DFT results

When BaSrHfPtO6 [Cm, monoclinic] is calculated with hybrid DFT (HSE06) (remark: doubtful: it includes the strain energy of another functional's geometry), the enthalpy of mixing ΔH_mix from the C2/m end members Sr2HfPtO6 and Ba2HfPtO6 is 9.660 meV/atom.